Simulation summary

When P adatom on free-standing monolayer 2H-MoS₂ is calculated with dielectric-dependent range-separated hybrid r²SCAN, the most stable charge with Fermi level in mid gap is 0.00 e, the highest stable charge is 1 e and the lowest stable charge is -1 e.
When substitutional Bi on the Se site in freestanding 2H-WSe₂ monolayer is calculated with dielectric-dependent range-separated hybrid r²SCAN, the most stable charge with Fermi level in mid gap is -1 e, the highest stable charge is 1 e and the lowest stable charge is -1 e.
We ran dielectric-dependent range-separated hybrid r²SCAN on an adatom of Sb on free-standing monolayer 2H-WS2 (remark: a charge is only barely stable) and found that its most stable charge with Fermi level in mid gap is 0.00 e, its highest stable charge is 1 e and its lowest stable charge is -1 e.
We ran r²SCAN+rVV10 on substitutional Ta on the Mo site of freestanding single-layer Janus MoSSe (2H phase) and found that its most stable charge with Fermi level in mid gap is -1 e.
When the P adatom defect in free-standing monolayer h-BN is calculated with rev-vdW-DF2, the most stable charge with Fermi level in mid gap is 0.00 e.
We ran rev-vdW-DF2 on C on Se's site in free-standing monolayer 1T-PtSe2 and found that its most stable charge with Fermi level in mid gap is 0.00 e.
When substitutional Cr on the Mo site in freestanding 2H-MoSe₂ monolayer is calculated with r²SCAN+rVV10, the most stable charge with Fermi level in mid gap is 0.00 e.
When O_S defect in a free-standing 1T-ZrS₂ monolayer is calculated with rev-vdW-DF2, the most stable charge with Fermi level in mid gap is 0.00 e.
We ran DFT-HSE06 on OH on S's site in free-standing monolayer 1T-HfS2 and found that its most stable charge with Fermi level in mid gap is 1 e, its highest stable charge is 1 e and its lowest stable charge is -1 e.